Calculated properties

hexagonal LaH$_{3}$O$_{3}$, neutral interstitial H (H$_{\mathrm{i}}$), 28 atoms per supercell, pure elements as reference | r2SCAN+D4 (remark: doubtful: it includes the strain energy of another functional's geometry) | formation enthalpy 2.01 eV
monoclinic MgInSiN$_{3}$ (No. 9), substitutional Ge on the Si site (Ge$_{\mathrm{Si}}$), site fraction 1/8 | PBEsol (remark: doubtful: the cell isn't fully relaxed) | energy of substitution 2.44 eV
Sr4Cu2Al3 (C2/m), (010) surface, 4.0 Å film | PBEsol | calculated E$_{gap}$ 0.00 eV
tetragonal Mg$_{3}$BN$_{3}$ (No. 123), substitutional Lu on the Mg site (Lu$_{\mathrm{Mg}}$) (4-fold site), site fraction 1/12 | PBEsol | calculated energy gap between occupied and unoccupied states 0.000 eV
hexagonal TiNiGa(10$\bar{1}$0) surface (No. 189), 11.6 Å thick film | r2SCAN | surface energy γ 2.37 J/m2
tetragonal LaScGa$_{6}$ (No. 123), substitutional In on the Ga site (In$_{\mathrm{Ga}}$) (next to 8 Ga and 4 La), site fraction 1/24 | r2SCAN-L | electronic density of states near the Fermi level (within about 0.4 eV) 0.445 states/eV per atom
orthorhombic Mg$_{2}$Y$_{2}$Cu(100) surface (No. 72), 12.7 Å thick film | LDA (remark: doubtful: it includes the strain energy of another functional's geometry) | surface energy γ 1.22 J/m2
Hf5TiNbN7 (R3m), Sn substituting for Hf (site 4 of 5), 6.67% Sn | r2SCAN | electronic density of states near the Fermi level (within about 0.4 eV) 0.314 states/eV per atom
WMo3Se4Te4 (Cm), sheet, 1 layer | r2SCAN+D3(BJ) | cleaving energy 0.48 J/m2
TiIrCoSi (F-43m), (110) surface, 10.4 Å film | SevenNet-0 (machine-learned potential) (remark: not the ground state) | surface energy γ 1.12 J/m2
LaIrAl3 (I4mm), (100) surface, 4.3 Å film | BLYP | electronic density of states near the Fermi level (within about 0.2 eV) 0.713 states/eV per atom
triclinic AgLiCdSiSeS$_{3}$ (No. 1) | PBEsol | cell volume per atom 21.7 Å³ per atom
cubic In(001) surface (No. 213), 8.1 Å thick film | PBEsol (remark: doubtful) | electronic density of states near the Fermi level (within about 0.2 eV) 0.428 states/eV per atom
monoclinic Hf$_{2}$Sn$_{2}$S$_{7}$Se (No. 6), neutral S-site vacancy (V$_{\mathrm{S}}$) (site 6 of 7), 24 atoms per supercell, pure elements as reference | BEEF-vdW (remark: doubtful: it includes the strain energy of another functional's geometry) | formation enthalpy 1.62 eV
Ga2AsSb (P21), (100) surface, 3.8 Å film | PBEsol | E$_{vac}$ − E$_{CBM}$ 3.84 eV
orthorhombic CoCrFeO$_{4}$ (No. 74), neutral Cr-site vacancy (V$_{\mathrm{Cr}}$), 28 atoms per supercell, pure elements as reference | r2SCAN (remark: not the ground state) | formation enthalpy 5.70 eV
orthorhombic LiH$_{2}$OCl (No. 51), substitutional Br on the Cl site (Br$_{\mathrm{Cl}}$), site fraction 1/8 | LDA (remark: doubtful: it includes the strain energy of another functional's geometry) | energy of substitution 0.40 eV
monoclinic MnGa$_{2}$O$_{4}$(010) surface (No. 12), 7.5 Å thick film | vdW-DF-cx (remark: not the ground state) | E$_{vac}$ − E$_{CBM}$ 3.86 eV
Mg2SiO4 (P-3m1) | MN15 | calculated largest gap near E$_{F}$ 8.489 eV | calculated energy gap between occupied and unoccupied states 8.489 eV; vs lab value: Mg2SiO4 (forsterite, Pnma): band gap = 8.7 eV (300 K, normal-incidence specular reflectance)
LaYAgCu, (110) thin film, thickness ~8 Å, Au replacing the outermost Ag atoms | HSE12s | vacuum work function 3.04 eV
orthorhombic La$_{7}$Bi$_{3}$N$_{2}$ (No. 65) | HISS | electronic density of states near the Fermi level (within about 0.4 eV) 0.626 states/eV per atom
TaCr2 (Fd-3m) | LAK | electronic density of states near the Fermi level (within about 0.4 eV) 0.871 states/eV per atom
orthorhombic La$_{2}$AsTe (No. 59) | HSE03 | cell volume per atom 31.7 Å³ per atom
tetragonal Fe$_{2}$Pt$_{2}$Ni$_{3}$ (No. 139), substitutional Zn on the Pt site (Zn$_{\mathrm{Pt}}$), site fraction 1/10 | PBEsol | electronic density of states near the Fermi level (within about 0.4 eV) 1.211 states/eV per atom | degree of spin polarisation around E$_{F}$ -43.93 % | cell spin magnetic moment 37.9 μ_B | largest on-site spin moment 2.706 μ_B
cubic Cs$_{2}$HfBr$_{6}$ | HSE12s | calculated minimum direct band gap 4.590 eV
orthorhombic La$_{3}$Pd(100) surface (No. 62), 7.2 Å thick film | r2SCAN | calculated E$_{gap}$ 0.00 eV
monoclinic V$_{6}$C$_{5}$ (No. 12), neutral vanadium-site vacancy (v$_{\mathrm{V}}$) (site 2 of 2), 33 atoms per supercell | r2SCAN+rVV10 | electronic density of states near the Fermi level (within about 0.4 eV) 0.422 states/eV per atom
trigonal Zn$_{6}$TeS$_{5}$ (No. 157) | r2SCAN | cell volume per atom 20.9 Å³ per atom
tetragonal Au$_{5}$SiSb (No. 123), substitutional In on the Au site (In$_{\mathrm{Au}}$) (12-fold site), site fraction 1/20 | r2SCAN+SOC | electronic density of states near the Fermi level (within about 0.4 eV) 0.270 states/eV per atom
trigonal B$_{6}$N$_{3}$P$_{2}$As (No. 156), neutral N-site vacancy (V$_{\mathrm{N}}$) (site 3 of 3), 48 atoms per supercell | r2SCAN | electronic density of states near the Fermi level (within about 0.4 eV) 0.073 states/eV per atom
tetragonal ZrCo$_{2}$BSi (No. 107), substitutional Ga on the B site (Ga$_{\mathrm{B}}$), site fraction 1/5 | r2SCAN | energy of substitution 1.13 eV
tetragonal YAgSe$_{2}$(001) surface (No. 113), 4.3 Å thick film | HSEsol | valence band maximum below the vacuum level 6.50 eV